Simulation summary

Crystal & Symmetry & System & Method & Formation energy per atom [eV atom⁻¹] & measured \\
\hline
rubidium perchlorate & P6$_{3}$mc & - & r2SCAN+rVV10 & -0.71 & RbClO4 (Pnma): formation enthalpy -103.87 kcal/mol (298 K) \\
K$_{10}$Cu$_{9}$Hf$_{10}$Se$_{30}$ & Amm2 & ISPIN = 1 & r2SCAN+rVV10 & -1.30 & - \\
InNHF & Pmn2$_{1}$ & - & HSE06+D3 & -1.02 & - \\
ScNb4Se8 & P63/mmc & - & r2SCAN+rVV10 & -1.26 & - \\
Nb2S3 & P63/mmc & - & r2SCAN meta-GGA & -1.29 & - \\
ordered Ba$_{0.5}$Sr$_{0.5}$Ag$_{2}$SiS$_{4}$ & P222 & - & r2SCAN+rVV10 & -1.05 & - \\
alpha-phosphorus heptasulfide & - & - & r2SCAN+rVV10 & -0.22 & formation enthalpy -323.3 kJ/mol (298 K) \\
Y$_{2}$FeB$_{6}$ & Pbam & - & r2SCAN meta-GGA & -0.60 & - \\
Zr$_{8}$Si$_{9}$Te$_{8}$ & P$\bar{4}$m2 & - & r2SCAN+rVV10 & -0.77 & - \\
Mn3Ir5 & Cmmm & - & r2SCAN meta-GGA & -0.33 & - \\
Au$_{4}$Al$_{3}$ & I4/mmm & - & r2SCAN meta-GGA & -0.28 & - \\
Mg$_{3}$W$_{4}$Se$_{4}$S$_{4}$Cl$_{6}$ & P1 & - & r2SCAN+rVV10 & -1.37 & - \\
spinel V$_{3}$O$_{4}$ & - & - & r2SCAN meta-GGA & -2.55 & - \\
ZnIn2Te4 & I-4 & - & DFT (PBEsol) & -0.32 & - \\
BaLa$_{24}$As$_{23}$ & I4/mmm & - & r2SCAN+rVV10 & -1.45 & - \\
magnesium arsenide & I$\bar{4}$2d & - & r2SCAN+rVV10 & -0.75 & Mg3As2 (phase not stated): formation enthalpy -440 kJ/mol (298 K, Knudsen effusion mass spectrometry) \\
WFe42Si13As2 & I4mm & - & r2SCAN meta-GGA & -0.17 & - \\
RbY3Hf2O9 & P21/m & - & r2SCAN+rVV10 & -3.65 & - \\
Hf$_{3}$In$_{2}$C$_{2}$ & P$\bar{3}$m1 & - & r2SCAN meta-GGA & -0.78 & - \\
ordered Hg$_{0.5}$Zn$_{0.5}$Sn$_{0.75}$Ge$_{0.25}$P$_{2}$ & P$\bar{4}$ & - & r2SCAN+rVV10 & -0.13 & - \\
Ba4Cu3O6(O2) & Cmcm & - & r2SCAN meta-GGA & -1.90 & - \\
Ra$_{3}$MgAu$_{5}$ & Pmmn & - & r2SCAN meta-GGA & -0.70 & - \\
LiIn$_{2}$SbTe$_{2}$ & I$\bar{4}$m2 & - & r2SCAN+rVV10 & -0.56 & - \\
LiHg$_{2}$AlO$_{4}$ & Pma2 & - & r2SCAN meta-GGA & -1.60 & - \\